With HSE06 hybrid DFT, we obtain for a sulfur-on-phosphorus substitution in Ta3AsP2 in P-6m2 (1 in every 8 substituted) an average DOS within approximately ±0.4 eV of the Fermi level of 0.144 states/eV per atom. With HSE06 hybrid DFT, we obtain for SrAg2Al3 in P6/mmm an average DOS within approximately ±0.4 eV of the Fermi level of 0.237 states/eV per atom. With BEEF-vdW, we obtain for a lead-on-gallium substitution in Mg14InGa in P4/mmm (1 in every 4 substituted) (remark: doubtful) an average DOS within approximately ±0.4 eV of the Fermi level of 0.389 states/eV per atom. Calculations on Hf3SnSe6Te2 in Cm with rVV10 yield an average DOS within approximately ±0.4 eV of the Fermi level of 0.317 states/eV per atom.